First-principles data

r2SCAN gives La2Rh4InSn3 in P-4m2 a n(La 5d) per atom summed over filled states of 2.0, a mean energy of the filled lanthanum 5d states measured from the Fermi level of -2.35 eV, a n(La 4f) per atom summed over filled states of 0.2, a mean energy of the filled lanthanum 4f states measured from the Fermi level of -1.65 eV, a n(Rh 4d) per atom summed over filled states of 8.5 and a mean energy of the filled rhodium 4d states measured from the Fermi level of -2.39 eV.
r2SCAN+rVV10 gives TlF in Pbcm, orthorhombic an electron effective mass m* of 0.37 m₀.
r2SCAN+rVV10 predicts that Bi<sub>8</sub>Pt<sub>3</sub>Sr<sub>4</sub> in P-4m2, tetragonal has a mean atomic volume of 29.8 Å³ per atom.
r2SCAN predicts that Mn<sub>2</sub>ZrGe<sub>2</sub> in I4/mmm, tetragonal has a mean Bader effective charge Q<sub>B</sub> of Zr of 1.55 e, a mean Bader effective charge Q<sub>B</sub> of Mn of 0.28 e and a mean Bader effective charge Q<sub>B</sub> of Ge of -1.05 e.
r2SCAN predicts that Heusler SnCuNi<sub>2</sub> has an orbital-resolved DOS at E<sub>F</sub> for Ni 3d (eV⁻¹ per Ni atom) of 0.62, an orbital-resolved DOS at E<sub>F</sub> for Cu 3d (eV⁻¹ per Cu atom) of 0.12, an orbital-resolved DOS at E<sub>F</sub> for Sn 5s (eV⁻¹ per Sn atom) of 0.052 and an orbital-resolved DOS at E<sub>F</sub> for Sn 5p (eV⁻¹ per Sn atom) of 0.38.
r2SCAN gives Mg2CuIn in P63/mmc a shortest Cu–In bond length of 2.64 Å and a shortest Mg–Cu bond length of 2.78 Å.
r2SCAN+rVV10 gives C<sub>3</sub>H<sub>6</sub>F<sub>3</sub>O<sub>3</sub>SSe<sub>2</sub> in P-1, triclinic an effective electron mass along a direction 5° from [010] of 0.37 m₀ and a m<sub>e</sub>* at 11° from the (100) plane normal of 1.7 m₀.
r2SCAN+U shifted to the HSE06 gap predicts that MoV<sub>2</sub>RbO<sub>8</sub> in P-1, triclinic has a refractive index for 589 nm light polarised at an angle of 55° to the a-axis of 1.94, a refractive index at 32° from [001] at a wavelength of 589 nm of 2.31 and a refractive index n at 40° from [010] (λ = 589 nm) of 2.32.